r2SCAN predicts that Ra₃Rh(CN)₃ in P6₃/m, no. 176 has a nearest neighbours (C–N) of 1.23 Å, a nearest neighbours (Rh–C) of 1.91 Å and a nearest neighbours (Ra–N) of 2.86 Å.

r2SCAN+U gives K2Mn3O7 in P-1 a nearest neighbours (Mn–O) of 1.83 Å and a nearest neighbours (K–O) of 2.53 Å.

r2SCAN predicts that CoGa₃ in Cmcm, no. 63 has a nearest neighbours (Co–Ga) of 2.46 Å.

r2SCAN+rVV10 predicts that Na₂SrZnSb₂ in Pmc2₁, no. 26 has a nearest neighbours (Zn–Sb) of 2.76 Å, a nearest neighbours (Na–Sb) of 3.05 Å and a nearest neighbours (Sr–Sb) of 3.27 Å.

r2SCAN+U gives Li₃V(HPO₄)(PO₄)(OH) in C2/m, no. 12 a nearest neighbours (H–O) of 0.97 Å, a nearest neighbours (P–O) of 1.51 Å, a nearest neighbours (Li–O) of 1.83 Å and a nearest neighbours (V–O) of 1.98 Å.

r2SCAN predicts that La₄Ag₂AuIn in R3̄m, no. 166 has a nearest neighbours (La–Au) of 3.14 Å, a nearest neighbours (La–Ag) of 3.21 Å and a nearest neighbours (La–In) of 3.39 Å.

r2SCAN+rVV10 gives Ag5Te3 in I4/mcm a nearest neighbours (Ag–Te) of 2.71 Å.

r2SCAN predicts that MgHfAu₂ in P4/mmm, no. 123 has a nearest neighbours (Mg–Au) of 2.86 Å and a nearest neighbours (Hf–Au) of 2.92 Å.

r2SCAN predicts that Fr₂LiPd₃F₁₂ in R3̄m, no. 166 has a nearest neighbours (Pd–F) of 1.92 Å, a nearest neighbours (Li–F) of 2.02 Å and a nearest neighbours (Fr–F) of 3.20 Å.

r2SCAN predicts that Au3GaSn in P21/m has a nearest neighbours (Au–Ga) of 2.63 Å and a nearest neighbours (Au–Sn) of 2.75 Å.

r2SCAN predicts that BaInF6 in P2/c has a nearest neighbours (F–F) of 1.95 Å, a nearest neighbours (In–F) of 2.04 Å and a nearest neighbours (Ba–F) of 2.66 Å.

r2SCAN predicts that Sr₂InSn in P4/mmm, no. 123 has a nearest neighbours (Sr–In) of 3.51 Å and a nearest neighbours (Sr–Sn) of 3.51 Å.